Simulation summary

As2SSe3Sr in P1, #1, ordered, space group P1, 41% unlike pairs
functional: MN15
remark: doubtful: it includes the strain energy of another functional's geometry
relative energy vs. the P1 ordering with 54% heteroatomic pairs: 10.40 meV atom⁻¹

AsN3O2Si4 in P1, #1, ordered, space group P1, 42% unlike pairs
functional: MACE-MPA-0 (machine-learned potential)
relative energy vs. the P1 ordering with 54% heteroatomic pairs: -28.85 meV atom⁻¹